## CdInON [Pca21]
r²SCAN results
V/N: 15.9 Å^3/atom

## defect chalcopyrite MnGa2S4
r²SCAN results
ρ_calc: 3.50 g/cm³
decomposition energy ΔEd (compound minus competing phases): -17 meV atom⁻¹
cohesive energy per atom: 3.87 eV atom⁻¹
expt.: MnGa2S4 (α, C2/c): density 3.6 g/cm³ (X-ray density)

## zinc gallium telluride (ZnGa2Te4) [I-42m]
r2SCAN+rVV10 results
ΔHf: -0.44 eV atom⁻¹

## intermetallic Co2NbGa [P4/mmm]
r2SCAN+rVV10 results
ρ_calc: 8.91 g/cm³
decomposition energy ΔEd (compound minus competing phases): 178 meV atom⁻¹
cohesive energy per atom: 5.12 eV atom⁻¹
electronic density of states at the Fermi level N(EF): 0.40 per eV per atom

## AgSbTe [Pnma]
r²SCAN results
ρ_calc: 5.93 g/cm³
decomposition energy ΔEd (compound minus competing phases): 26 meV atom⁻¹
cohesive energy per atom: 2.62 eV atom⁻¹
electronic density of states at the Fermi level N(EF): 0.06 per eV per atom

## thorium aluminum germanide (ThAlGe) [I41md]
r²SCAN results
E_surf for the lowest-energy termination of the most easily formed face: 0.90 J/m²

## MnP-type IrSi [Pnma]
GGA-PBEsol results
incompressibility: 233 GPa

## intermetallic Li2Pt (10-10) [P6/mmm], slab: large
BEEF-vdW, on RPBE's structures results
BEEF-vdW adsorption energy of CO: -1.68 eV

## hafnium nitride (Hf7N) [R-3], (3-2-12) slab
r²SCAN results
surface energy: 1.72 J/m²

## SiO2 [C2/m], F_{i}
r²SCAN results
change in cell volume induced by one extra fluorine atom: -53.7 Å^3
M_tot(host cell + one F atom) − M_tot(host cell): 1 μB

## lanthanum molybdenum oxide (La2Mo2O9) [P1]
r2SCAN+rVV10 results
calculated energy band gap: 3.11 eV

## BaTeO3 [P21/m]
derived from HSE06, and from the study of self-trapping (r2SCAN, with the carrier's self-interaction removed), with any spin-orbit correction results
calculated Eg (incl. any SOC shift) − small electron polaron level depth: 2.57 eV

## Ag16Ta15TcO48 [P1]
r²SCAN results
V/N: 12.1 Å^3/atom

## intermetallic Cu6Sn5 (21-1) [C2/c]
r²SCAN results
surface energy: 0.89 J/m²

## Zr3CBi [Cmcm], (010) surface
the study of adsorption in BEEF-vdW (on RPBE's structures) results
Bayesian error estimate for the CO adsorption energy (BEEF-vdW): 0.34 eV

## Cu2HgSnTe3S [Cm]
HSE results
calculated min. direct gap: 0.44 eV